Computed values

We ran PBE on a (0001)-oriented Mg2Pt3O8 surface (R-3m, No. 166) (14.5 Å thick film) (remark: doubtful: it includes the strain energy of another functional's geometry) and found that its surface energy per unit area is 0.71 J m-2.

We ran HSE06+D3(BJ) on a (11-20)-oriented ordered Ga0.6Al0.4P surface (R3m, No. 160) (7.8 Å thick film) and found that its calculated bandgap energy is 2.04 eV.

When a (110)-oriented rutile germanium(IV) oxide surface (6.3 Å thick film) is calculated with PBEsol, the ionisation energy is 7.98 eV.

When argentous fluoride (AgF) (Pm-3m, No. 221) is calculated with PBEsol, the lattice parameter a is 2.952 angstrom, the density is 8.189 g/cm³, the avg. NN distance r_NN is 2.557 angstrom and the mean Ag–neighbor distance (8 nearest neighbors) is 2.557 angstrom. Experimentally, AgF (Fm-3m) has a density of 7.076 g/cm³ (293 K).

When a (010) thin film of TiRe (~9 Å thick ({110} of the parent cubic lattice)) is calculated with PBE, the lattice parameter a is 3.102 angstrom, the cell length b is 4.318 angstrom, the avg. NN distance r_NN is 2.639 angstrom and the geometric thickness (center to center of the outermost atoms) is 7.000 angstrom.

We ran PBEsol on a (100)-oriented Nb2CN surface (Imm2, No. 44) (4.5 Å thick film) and found that its vacuum work function is 3.60 eV.

When a (11-20)-oriented PdAuCuSn2 surface (P3m1, No. 156) (4.4 Å thick film) is calculated with PBEsol, the vacuum work function is 4.49 eV.

We ran PBEsol on a (11-20)-oriented InGaAsSb surface (P3m1, No. 156) (6.4 Å thick film) and found that its avg. NN distance r_NN is 2.561 angstrom, its distance between the top and bottom atomic planes of the slab is 5.126 angstrom and its shortest nearest-neighbor distance is 2.445 angstrom.

We ran PBE on Ga3Al2P3As2 (Imm2) (remark: doubtful: it includes the strain energy of another functional's geometry) and found that its ΔH_f is -0.44 eV per atom.

We ran PBE on NaMgBO3 (C2/c, No. 15) and found that its calculated largest E_g near the Fermi energy is 3.887 eV and its calculated energy separation between the highest filled and lowest empty states is 3.887 eV.

We ran PET-OMat-S (machine-learned potential) on an arsenic substitutional on selenium in antimony selenide iodide (SbSeI) (Pnma, No. 62) (1 of 8 replaced) (remark: doubtful: it includes the strain energy of another functional's geometry) and found that its ΔE_sub is 1.07 eV.

When a two-dimensional structure of TiSnS2Se2 (P2/m, No. 10) (2L) is calculated with LDA, the density of states within about 0.2 eV of the Fermi energy is 0.230 states/eV per atom.

We ran PBEsol on a (11-20)-oriented hexagonal-diamond germanium surface (4.0 Å film with H-terminated surfaces) and found that its ionisation energy is 5.40 eV.

We ran PBEsol on a (110)-oriented MoNiSi surface (F-43m, No. 216) (7.8 Å thick film) and found that its vacuum work function is 4.79 eV.

When a (100)-oriented TiVO4 surface (I-4m2, No. 119) (3.7 Å thick film) is calculated with CHGNet 0.3.0 (machine-learned potential), the surface energy per unit area is 0.36 J m-2.

When neutral interstitial sulfur in Zn3SSe2 (P3m1, No. 156) (24-atom cell, μ_i = μ_i(pure element)) is calculated with PET-OMat-S+D3(BJ) (machine-learned potential), the defect formation enthalpy ΔH_f is 1.82 eV.